formula  space group  theory  remark  formation energy from the elements [eV per atom]
tetragonal SrAuZnAs2  I-4m2  PET-MAD-S 1.6 (machine-learned potential)  -  -0.59
TiCu3  Pm-3m  mBEEF  -  0.07
rhombohedral Co2CrGaO6  R3  PBEsol  -  -1.55
tetragonal Hf4MoC2N3  I4mm  OFR2  -  -1.42
tetragonal Pb2OSe  P4/nmm  HSE06  -  -0.64
orthorhombic BaCdZnBi2  Cmc2_1  MACE-MPA-0 (machine-learned potential)  -  -0.35
rhombohedral ordered Ge0.8125Si0.1875  R3m  PBEsol  -  0.01
orthorhombic SiGe11  C222  r2SCAN  -  0.00
monoclinic LaNiAl  C2/m  r2SCAN+rVV10  doubtful: it includes the strain energy of another functional's geometry  -0.52
In2SnP  P63/mmc  optPBE-vdW  -  0.01
hexagonal BaMgGa4  P6/mmm  r2SCAN  -  -0.38
monoclinic PtTaBr6  C2/m  HSE06  doubtful: it includes the strain energy of another functional's geometry  -0.71
NbCo2Cu  I4/mmm  MACE-MPA-0 (machine-learned potential)  -  -0.04
tetragonal AgLiCdSiS4  I-4  r2SCAN  -  -0.86
cubic TlVBr6  F-43m  PBEsol  -  -0.82
tetragonal Ti4Ru2NiAl9  P4mm  r2SCAN  -  -0.47
orthorhombic TiV2TaSi4  Pmm2  RPA@r2SCAN  doubtful: it includes the strain energy of another functional's geometry  -0.31
tetragonal Ag2CoAl3  P4/mmm  SCAN+rVV10  -  -0.30
VMoP2  P63/mmc  PBEsol  -  -0.87
orthorhombic CsMg3CdSb3  Pmm2  r2SCAN+D3(BJ)  -  -0.54
trigonal CdCu7S5Se3  P3m1  r2SCAN  -  -0.28
monoclinic Hf2ZrScNb4  Cm  TM  doubtful: it includes the strain energy of another functional's geometry  0.12
trigonal In4Ga2N3As3  P3m1  MACE-MPA-0 (machine-learned potential)  -  0.05
tetragonal LaLiF4  P4/mmm  PBEsol  -  -3.67
orthorhombic NbCu3Al  Cmcm  r2SCAN  -  -0.09
orthorhombic GaBiO4  Cmmm  SCAN+rVV10  -  -1.36
SnPt2SSe5  P3m1  LDA  doubtful: it includes the strain energy of another functional's geometry  -0.39
tetragonal HfTiNbPb  P4mm  LDA  -  -0.13
tetragonal Cu2AlBSe4  I-4  PBEsol  -  -0.36
tetragonal Ta6ZnAu  P4/mmm  PET-OMAD-S (machine-learned potential)  -  -0.03
tetragonal InMnGe  P4/nmm  PET-OMat-S (machine-learned potential)  -  0.00
α-BaZrP2O8  C2/m  rSCAN  doubtful: it includes the strain energy of another functional's geometry  -3.14